DFT-PBEsol gives Cs2MgICl3 (Immm) a calculated energy gap of 3.88 eV.
HSE03 gives Ru2O5 (C2/m) a calculated energy gap of 0.00 eV.
PBEsol+DMFT gives MgTiTa (No. 129) a calculated energy gap of 0.00 eV.
DFT-r2SCAN predicts that Zr<sub>2</sub>AgAuZn<sub>2</sub> (No. 187) (at 2.5 GPa) has a calculated energy gap of 0.00 eV.
DFT (LDA) gives Mg<sub>2</sub>Zn<sub>2</sub>STe<sub>2</sub>Se (No. 6) (on the lattice of Cd2Zn2STe2Se) a calculated energy gap of 0.69 eV.
GW (G0W0 from HSE06) predicts that NaInZrF<sub>6</sub> (No. 149) (on the lattice of NaInTiF6) has a calculated energy gap of 7.31 eV.
DFT (LDA) predicts that Pd<sub>2</sub>ZnAl (No. 225) has a calculated energy gap of 0.00 eV.
DFT-HSE06 gives germanium disulfide (GeS<sub>2</sub>) (No. 152) (+1.5% biaxial strain in the (0001) plane, other dimensions held) a calculated energy gap of 3.02 eV. Measurements on unstrained GeS2 (phase not stated) find a band gap of 3.4 eV.
PBEsol+U+SOC gives Sr<sub>10</sub>MgCd (No. 139) (on the lattice of Ca10MgCd) a calculated energy gap of 0.00 eV.
mBEEF predicts that MoZnInF6 (P312) has a calculated energy gap of 2.65 eV.
DFT-PBEsol predicts that germanium ditelluride (GeTe<sub>2</sub>) (No. 43) (+3% biaxial strain in the (001) plane, other dimensions held) has a calculated energy gap of 0.52 eV. In the lab, GeTe2 (phase not stated) shows an optical gap of 0.82 eV (film, annealed at 100 °C, partly crystallised, Tauc plot).
rev-vdW-DF2 gives Zr2N (P42/mnm) a calculated energy gap of 0.00 eV.